DFT results

We ran DFT (r2SCAN) on Be₃SiAs₂Te₂ (space group P4̄m2, #115) (temperature: 300) and found that its Γ_4ph/Γ_total of heat-carrying phonons at 300 K (r2SCAN, BTE) is 11.5 % and its Λ at κ_cum/κL = 0.5 (r2SCAN phonon BTE, 300 K) is 185.7 nm.